Simulation summary

As2BiO10Sb (P-1) (biaxially strained by -1% in the (100) plane) was studied in PBE, where its average electron effective mass equals 0.65 m₀.